DFT results

ZrS2 in P42/nmc by r²SCAN → calculated band gap 1.08 eV; vs expt.: ZrS2 (P-3m1): band gap = 1.68 eV (n-type)
tin silicide SnSi7 in R3m by LAK → calculated smallest direct gap 0.929 eV